Calculated properties

h-boron nitride, nitrogen-nitrogen pair (N_{B}–N_{B}), at the measured lattice, charge 0
functional: r²SCAN
remark: such values missed their lab check, which had only other elements
initial-state B 1s binding-energy shift from the perfect crystal (one atom 2.2 Å from the defect's centre, the lower in value of 2 sorts there): 0.24 eV
initial-state B 1s binding-energy shift from the perfect crystal (one atom 2.2 Å from the defect's centre, the higher in value of 2 sorts there): 0.47 eV
initial-state B 1s binding-energy shift from the perfect crystal (mean over 4 atoms 3.3 Å from the defect's centre): 0.23 eV
initial-state B 1s binding-energy shift from the perfect crystal (mean over 2 atoms 3.7 Å from the defect's centre): 0.29 eV